Within HISS, near-interface V_O, monoclinic HfO2(001) on amorphous SiO2 (2.2 Å into the amorphous SiO2 from interface 1, total charge 0, reaction: among the atoms of Si-Si + a free H atom, a step that breaks Si-Si and Si-O and forms Si-H) (remark: one path at one site in one model; a more direct path may be much lower; not checked against measurements) is found to have an energy of the transition state relative to the neutral site alone and a free H atom of 0.10 eV.

regular Si–O bond near the interface between amorphous SiO2 and amorphous La2O3 on top of it (2.7 Å into the amorphous SiO2 from interface 1, total charge 0, reaction: Si-O + a free H atom → Si• + H-O) was studied in HISS (remark: one path at one site in one model; an end point may not be fully relaxed; may include a change elsewhere in the stack; more than one step, with one saddle converged; not checked against measurements), where its energy of the transition state relative to the neutral site alone and a free H atom equals 0.35 eV.